Compound & Space group & Theory & Result \\
\hline
hexagonal boron nitride & - & r2SCAN+rVV10 & average QTAIM atomic volume of B 1.9 Å^3; average QTAIM atomic volume of N 15.9 Å^3 \\
AgAu7Ga2Sb2 & I4/mmm & r2SCAN & average QTAIM atomic volume of Ag 15.5 Å^3; average QTAIM atomic volume of Au 22.0 Å^3; average QTAIM atomic volume of Ga 17.6 Å^3; average QTAIM atomic volume of Sb 25.0 Å^3 \\
Ba2GaSnSe5 & Cmc21 & r2SCAN+rVV10 & average QTAIM atomic volume of Ba 26.7 Å^3; average QTAIM atomic volume of Ga 15.1 Å^3; average QTAIM atomic volume of Sn 20.3 Å^3; average QTAIM atomic volume of Se 34.0 Å^3 \\
Ti3VNi2 & Pmma & r2SCAN & average QTAIM atomic volume of Ti 11.1 Å^3; average QTAIM atomic volume of V 16.8 Å^3; average QTAIM atomic volume of Ni 17.1 Å^3 \\